With GGA-PBEsol, we obtain for Co2Ag3Al3 [No. 8] a formation energy of -0.1 eV per atom.

Calculations on Se substituting for N (site 3 of 3) in α-P3N5 [C2/c] (1 in 30) with r²SCAN yield a net spin moment of the cell of 1 μB and a largest spin moment on one atom of 0.097 μB.

Calculations on the YNiCuSi2 (100) surface [No. 119] (11.8 Å film) with HSE yield a work function of 4.3 eV.

With r²SCAN, we obtain for the (100) surface of Mg5LaY2 [I4/mmm] (7.9 Å film) a work function of 3.5 eV.

Calculations on the NaCrSe2 (11-20) surface [No. 160] (9.3 Å film) with PBEsol+U yield a largest spin moment on one atom of 3.545 μB.

Calculations on Ir3InAl2 [No. 123] with HLE17 (remark: doubtful) yield a density of states within about 0.4 eV of the Fermi level of 0.254 states/eV per atom.

Calculations on ZrAuGa [No. 216] with HSE yield a bulk modulus of 129 GPa.

With r²SCAN, we obtain for a neutral native potassium interstitial in KNaPdS2 [No. 36] (50-atom cell) a theoretical widest gap near the Fermi level of 1.343 eV and a theoretical gap between filled and empty levels of 0.000 eV.

With GGA-PBEsol, we obtain for PrAlH6 [No. 166] a largest spin moment on one atom of 1.836 μB.

With MS-B86bl, we obtain for a substitutional zinc impurity at the palladium site in Rh7Pd [No. 225] (1 in 4) a density of states within about 0.4 eV of the Fermi level of 1.383 states/eV per atom.

Calculations on a substitutional germanium impurity at the silicon site (next to 8 Mo and 2 Si) in D8m pentamolybdenum trisilicide (1 in 18) with GGA-PBEsol yield a density of states within about 0.4 eV of the Fermi level of 0.648 states/eV per atom.

Calculations on a substitutional gallium impurity at the boron site in AlB2-type scandium diboride (1 in 16) with HSE yield a density of states within about 0.4 eV of the Fermi level of 0.236 states/eV per atom.

With LDA, we obtain for a substitutional magnesium impurity at the aluminum site in Ta3AlC2 MAX phase (25% Mg) a density of states within about 0.4 eV of the Fermi level of 0.298 states/eV per atom.

With WC, we obtain for the (11-20) surface of InGeGaTe3 [P3m1] (8.4 Å film) a work function of 4.4 eV.

With GGA-PBEsol, we obtain for Sc2Mo2BC2 [No. 1] a theoretical band gap of 0.0 eV.

With r²SCAN, we obtain for CrCo5 [No. 8] (remark: doubtful) a density of states within about 0.2 eV of the Fermi level of 0.896 states/eV per atom, a spin polarisation near the Fermi level of -38.45 %, a shear modulus (Hill average) of 100.7 GPa, a Young's modulus (Hill average) of 253.7 GPa, a largest spin moment on one atom of 2.376 μB and a Poisson's ratio (Hill average) of 0.260.

Calculations on the Ti6Sn2O (111) surface [No. 225] (9.5 Å film) with r²SCAN yield a density of states within about 0.2 eV of the Fermi level of 1.288 states/eV per atom.

With r²SCAN, we obtain for the neutral oxygen interstitial in Hf2IrAl8 [No. 123] (33-atom cell, from the pure elements) a formation energy of -3.3 eV.

With HSE, we obtain for a substitutional cadmium impurity at the indium site in Ba5Pt2In [No. 69] (1 in 4) a density of states within about 0.4 eV of the Fermi level of 0.633 states/eV per atom.

With GGA-PBEsol, we obtain for SrSiBi2O8 [No. 147] a volume of 14 Å³ per atom.

With rVV10, we obtain for a 2D sheet of Hf2Zr3Se10 [No. 12] (1 layer) an ionization energy of 5.7 eV.

With BEEF-vdW, we obtain for a neutral Au-on-Mg antisite in Mg2MnAu9 [P4/mmm] (24-atom cell) a density of states within about 0.4 eV of the Fermi level of 0.345 states/eV per atom, a spin polarisation near the Fermi level of -18.95 %, a net spin moment of the cell of 8.838 μB and a largest spin moment on one atom of 4.099 μB.

With HSE06+D3, we obtain for orthorhombic SiSe2 [Ibam] (remark: doubtful: it relaxed to a cell whose proportions differ from the given one's by over 8%) a theoretical band gap of 2.9 eV. In experiments on SiSe2 (phase not stated), the band gap is 2.4 eV.

With r²SCAN+D3(BJ), we obtain for a neutral platinum vacancy (next to 3 S and 3 Se) in SnPt3S4Se4 [No. 8] (36-atom cell, from the pure elements) (remark: doubtful: it includes the strain energy of another functional's geometry) a formation energy of 3.5 eV.

With PET-OMAD-S (machine-learned potential), we obtain for a neutral yttrium vacancy (5-fold site) in Y8CTe3S3 [No. 166] (30-atom cell, from the pure elements) a formation energy of 2.0 eV.

Calculations on Ta2NbAsP2 [Amm2] with GGA-PBEsol yield an elastic Debye temperature of 458.5 K.

With GGA-PBEsol, we obtain for Fe3Co6Ni2Pd4 [No. 8] a volume of 12 Å³ per atom.

Calculations on KRuTeO6 [No. 149] with r²SCAN (remark: not the ground state) yield a volume of 16 Å³ per atom.

Calculations on MnPdPtO6 [P312] with SCAN yield a magnetic moment of 0.3 μB per atom.

With r²SCAN+rVV10, we obtain for a substitutional carbon impurity at the selenium site (site 1 of 2) in epsilon-indium(II) selenide (1 in 16) a lattice constant a of 4.010 Å, a lattice constant c of 16.49 Å, a mean distance from the doped site to its 3 nearest neighbours of 2.167 Å and a change in volume per atom of -2.496 %.

Calculations on Ni substituting for Cu in Ba2RhCu2 [R-3m] (1 in 14) with r²SCAN yield a lattice constant a of 4.335 Å, a lattice constant c of 28.27 Å, a mean distance from the doped site to its 10 nearest neighbours of 2.797 Å and a change in volume per atom of -0.460 %.

Calculations on a substitutional gallium impurity at the cadmium site in Ba2CdSe3 [No. 62] (1 in 8) with HSE yield a theoretical widest gap near the Fermi level of 1.828 eV and a theoretical gap between filled and empty levels of 0.000 eV.